{"formula": "rhombohedral Si7C3Ge4", "sg": "R3m", "xc": "LDA", "remark": "doubtful: it includes the strain energy of another functional's geometry", "energy of formation [eV per atom]": 0.40}